Calculated properties

PBE predicts that KFeSe2 [C2/c] (-1.5% biaxial strain in the (001) plane) (remark: not the ground state) has an electronic density of states near the Fermi level (within about 0.2 eV) of 0.435 states/eV per atom, a spin polarisation of the electronic states near the Fermi level of 46.07 %, a largest single-site spin moment (m_max) of 2.448 μB, an E_strain of 1.496 meV/atom and a mean in-plane normal stress in the tension-positive convention of -0.529 GPa. Experiment gives unstrained KFeSe2 (C2/c) an ordered moment of 3 μB (for Fe, moment perpendicular to chain).